fluorite-type copper dialuminide (space group Fm-3m) by r2SCAN meta-GGA -> density 4.146 g cm⁻³, mean distance to the closest neighbouring atom 2.482 Å, a 5.732 Å, mean interatomic distance between copper and its 8 nearest neighbouring atoms 2.482 Å [experimental value: CuAl2 (θ, tetragonal, I4/mcm): density 4.34 g/cm³]
GePSbZn (space group Cc) by HSE06 hybrid DFT -> density 5.040 g cm⁻³, mean distance to the closest neighbouring atom 2.428 Å, a 8.215 Å, lattice constant b 8.220 Å, cell parameter along the c axis 6.943 Å, interaxial angle β in the conventional cell 125.2 deg